First-principles data

formula	system	method	remark	passivation reaction energy (negative if exothermic) exchanging atoms with hcp Mg and α-Ga (Fermi level at mid-gap of In0.5Ga0.5As) [eV]
Ga dangling bond (backed by two As and one O) with Mg in place of the Ga near the interface of Al2O3 on cation-terminated In0.5Ga0.5As(001)	0.3 Å into the In0.5Ga0.5As from interface 2, the lower cation-terminated (001) face of In0.5Ga0.5As against Al2O3	HSE06	one site in one model; the defect moves or rebonds away from this site; a hybrid's energy for a metal is a doubtful reference; not checked against measurements	-1.33